First-principles data

Calculations on hexagonal GdAgGe (P6_3/mmc, no. 194) (at the lattice parameters of GdCuGe) with PBEsol yield a near-Fermi-level density of states (DOS, window half-width ≈ 0.2 eV) of 0.314 states/eV per atom, a spin polarisation near the Fermi level of 61.16 % and a maximum atom-resolved spin moment of 6.808 μ_B. With PBEsol, we obtain for hexagonal Zr3O (P6_322, no. 182) (biaxial ε∥ = +1.5%, (11-20) plane) a near-Fermi-level density of states (DOS, window half-width ≈ 0.2 eV) of 0.734 states/eV per atom, a total energy per atom referenced to zero strain of 4.816 meV per atom and an average in-plane normal stress (+ tensile, − compressive) of 2.959 GPa. Calculations on monoclinic Au2AgCu2Sn2 (C2/m, no. 12) (at the lattice parameters of Au2AgCu2Ga2) with r2SCAN yield a near-Fermi-level density of states (DOS, window half-width ≈ 0.2 eV) of 0.243 states/eV per atom. Calculations on rhombohedral Mn2Pd4InBi (R-3m, no. 166) with r2SCAN yield a near-Fermi-level density of states (DOS, window half-width ≈ 0.2 eV) of 0.360 states/eV per atom, a spin polarisation near the Fermi level of -13.50 % and a maximum atom-resolved spin moment of 4.355 μ_B. With PBEsol, we obtain for NbV5 (Cmmm) a near-Fermi-level density of states (DOS, window half-width ≈ 0.2 eV) of 1.664 states/eV per atom, a GH of 35.35 GPa, a Young's modulus (Voigt–Reuss–Hill average) of 99.87 GPa, a Poisson's ratio νH in the Hill approximation of 0.412, a longitudinal sound speed in the polycrystalline material of 5.825 km s⁻¹ and an aggregate shear-wave velocity VS of 2.248 km s⁻¹. With r2SCAN, we obtain for orthorhombic NbRuIrCu (Pmmm, no. 47) (biaxial ε∥ = +2.4%, (001) plane) a near-Fermi-level density of states (DOS, window half-width ≈ 0.2 eV) of 0.893 states/eV per atom, an avg. Fermi velocity vF of 3.022 10⁵ m/s, a total energy per atom referenced to zero strain of 16.72 meV per atom and an average in-plane normal stress (+ tensile, − compressive) of 7.901 GPa. Calculations on orthorhombic NbV2Ge2Si4 (Fmm2, no. 42) with PBEsol yield a near-Fermi-level density of states (DOS, window half-width ≈ 0.2 eV) of 0.386 states/eV per atom, a GH of 127.2 GPa, a Young's modulus (Voigt–Reuss–Hill average) of 305.4 GPa, a Poisson's ratio νH in the Hill approximation of 0.201, a longitudinal sound speed in the polycrystalline material of 7.492 km s⁻¹ and an aggregate shear-wave velocity VS of 4.584 km s⁻¹. Calculations on trigonal Nb2GeSTe (P3m1, no. 156) with HSE06+D3(BJ) yield a near-Fermi-level density of states (DOS, window half-width ≈ 0.2 eV) of 0.318 states/eV per atom. Calculations on tetragonal Ba2CaReO6 with WC yield a near-Fermi-level density of states (DOS, window half-width ≈ 0.2 eV) of 0.442 states/eV per atom. With PBEsol, we obtain for orthorhombic TiV4 (Fmmm, no. 69) (at the lattice parameters of TiNb4) a near-Fermi-level density of states (DOS, window half-width ≈ 0.2 eV) of 2.020 states/eV per atom, a spin polarisation near the Fermi level of -2.29 % and a maximum atom-resolved spin moment of 0.542 μ_B. With revTPSS, we obtain for cubic MnNbCo4 (F-43m, no. 216) a near-Fermi-level density of states (DOS, window half-width ≈ 0.2 eV) of 0.994 states/eV per atom, a spin polarisation near the Fermi level of -52.86 % and a maximum atom-resolved spin moment of 3.359 μ_B. With AM05, we obtain for orthorhombic NiTaMo4 (Cmmm, no. 65) a near-Fermi-level density of states (DOS, window half-width ≈ 0.2 eV) of 1.139 states/eV per atom. With r2SCAN, we obtain for orthorhombic HfAlGe (Cmcm, no. 63) (biaxial ε∥ = +0.75%, (001) plane) a near-Fermi-level density of states (DOS, window half-width ≈ 0.2 eV) of 0.397 states/eV per atom, a total energy per atom referenced to zero strain of 0.880 meV per atom and an average in-plane normal stress (+ tensile, − compressive) of 1.172 GPa. With r²SCAN+SOC, we obtain for C40 titanium disilicide (P6_222, no. 180) a near-Fermi-level density of states (DOS, window half-width ≈ 0.2 eV) of 0.368 states/eV per atom. With r2SCAN, we obtain for tetragonal CoAl5 (P4/mmm, no. 123) a near-Fermi-level density of states (DOS, window half-width ≈ 0.2 eV) of 0.372 states/eV per atom, a GH of 65.55 GPa, a Young's modulus (Voigt–Reuss–Hill average) of 164.8 GPa, an elastic stiffness coefficient c11 of 254.9 GPa, an elastic stiffness coefficient c12 of 43.24 GPa and an elastic stiffness coefficient c13 of 59.39 GPa. With HSE06, we obtain for tetragonal tantalum tetrafluoride (TaF4) (I4/mmm, no. 139) a near-Fermi-level density of states (DOS, window half-width ≈ 0.2 eV) of 0.243 states/eV per atom. Calculations on tetragonal Mn4Fe4Pt (I4/mmm, no. 139) with PBEsol yield a near-Fermi-level density of states (DOS, window half-width ≈ 0.2 eV) of 1.332 states/eV per atom, a spin polarisation near the Fermi level of 31.51 % and a maximum atom-resolved spin moment of 2.142 μ_B. With r2SCAN, we obtain for tetragonal TiNi3 (I4/mmm, no. 139) a near-Fermi-level density of states (DOS, window half-width ≈ 0.2 eV) of 0.716 states/eV per atom and an avg. Fermi velocity vF of 2.397 10⁵ m/s. With LDA, we obtain for layered perovskite Sr2MoO4 (I4/mmm) a near-Fermi-level density of states (DOS, window half-width ≈ 0.2 eV) of 0.374 states/eV per atom. With BEEF-vdW, we obtain for Ca2Cu3Ga (R-3m) a near-Fermi-level density of states (DOS, window half-width ≈ 0.2 eV) of 0.545 states/eV per atom. With r2SCAN, we obtain for rhombohedral Mg2AuCu3 (R-3m, no. 166) a near-Fermi-level density of states (DOS, window half-width ≈ 0.2 eV) of 0.411 states/eV per atom. With LDA, we obtain for HfSiCSn (Pmm2) (remark: doubtful) a near-Fermi-level density of states (DOS, window half-width ≈ 0.2 eV) of 0.614 states/eV per atom. Calculations on orthorhombic hafnium triselenide (HfSe3) (Cmcm, no. 63) with rev-vdW-DF2 yield a near-Fermi-level density of states (DOS, window half-width ≈ 0.2 eV) of 0.137 states/eV per atom. With r2SCAN, we obtain for TiCo2NiSi5 (P3m1) a near-Fermi-level density of states (DOS, window half-width ≈ 0.2 eV) of 0.383 states/eV per atom.